DFT results

Crystal, Symmetry, Method, Remark, Result
ZrS2, P6_3mc, r²SCAN+D3(BJ), -, CBM effective mass 0.71 m₀
ordered NaTa0.5Nb0.5O3, R3, DFT-PBE, doubtful, harmonic average of the effective mass of holes over crystal directions 3.247 m₀